Simulation summary

Within r2SCAN+rVV10, the reaction SiH3(NiPr2) → SiH3* + NiPr2* (dissociative adsorption) on clean monoclinic HfO₂(1̄11) (1.31 nm² supercell) (remark: charges from the smooth valence density) is found to have a q_Bader(reacting Hf) at the TS of 2.66 e, a q_Bader(reacting O) at the TS of -1.49 e, a q_Bader(reacting Si) at the TS of 2.76 e and a q_Bader(reacting N) at the TS of -1.25 e.